At the SevenNet-l3i5 (machine-learned potential) level, rhombohedral TiNbRu$_4$Al$_2$ (R$\bar{3}$m, No. 166) shows a heat of formation of -0.73 eV atom⁻¹.
At the PBE+D3 level, a sheet of CaMg2I6 (C2/m) (1 layer) (remark: doubtful: it includes the strain energy of another functional's geometry) shows a heat of formation of -1.45 eV atom⁻¹.